Crystal, Space group, Theory, Result
BiScS3, No. 161, HSE06 with spin-orbit coupling, share of Rashba's pattern in the conduction edge's spins in HSE06 0.00 %
In4Se3, Pnnm, HSE06 with spin-orbit coupling, share of Rashba's pattern in the conduction edge's spins in HSE06 0.00 %; valley splitting of the valence edge in HSE06 0.000 meV; excess of the least direct gap over the band gap with spin-orbit coupling in HSE06 0.02 eV